{"formula": "NaRuO3", "sg": "C2/m", "xc": "r2SCAN+rVV10", "volume per atom [Å³/atom]": 13}
{"formula": "UMoC2", "sg": "Pnma", "xc": "DFT-r2SCAN", "remark": "the magnetic order is undecided", "magnetization M [Bohr magnetons per atom]": 0.0}
{"formula": "Ni2SrGeP", "sg": "P4/nmm", "xc": "DFT-PBEsol", "volume per atom [Å³/atom]": 16}
{"formula": "MgBaS2", "sg": "P2_12_12_1", "xc": "DFT-r2SCAN", "density ρ [g/cc]": 3.27, "signed distance to the hull of all other phases (positive above) [meV atom⁻¹]": 83, "cohesive energy of the solid [eV per atom]": 4.37}